- Fe2RhIr9 (P4/mmm, No. 123): r2SCAN (ρλ)_max (worst transport axis) 14.0 ×10⁻¹⁶ Ω m²
- Y3Mg3Ir2Al (P-62m, No. 189): r2SCAN (ρλ)_max (worst transport axis) 32.0 ×10⁻¹⁶ Ω m²
- CeCo4B4-type LuRh4B4: r2SCAN (ρλ)_max (worst transport axis) 15.1 ×10⁻¹⁶ Ω m²
- ZrPd5As (P4/mmm): r2SCAN (ρλ)_max (worst transport axis) 33.9 ×10⁻¹⁶ Ω m²
- FeRuIr2 (I4/mmm, No. 139): r2SCAN (ρλ)_max (worst transport axis) 13.4 ×10⁻¹⁶ Ω m²
- Ti3CBi (Cmcm): r2SCAN (ρλ)_max (worst transport axis) 45.5 ×10⁻¹⁶ Ω m²
- Sc2RhIn (P4/mmm): r2SCAN (ρλ)_max (worst transport axis) 16.2 ×10⁻¹⁶ Ω m²
- ScZr14Ta (Amm2, No. 38): r2SCAN (ρλ)_max (worst transport axis) 42.3 ×10⁻¹⁶ Ω m²
- CeCu2Ge2 (I4/mmm, No. 139): r2SCAN (ρλ)_max (worst transport axis) 26.2 ×10⁻¹⁶ Ω m²
- ScPd6Sb2 (C2/m, No. 12): r2SCAN (ρλ)_max (worst transport axis) 18.9 ×10⁻¹⁶ Ω m²
- Sr2AgGa3Al4 (P-4m2, No. 115): r2SCAN (ρλ)_max (worst transport axis) 73.0 ×10⁻¹⁶ Ω m²
- ZrAlB4 (P6/mmm): r2SCAN (ρλ)_max (worst transport axis) 15.8 ×10⁻¹⁶ Ω m²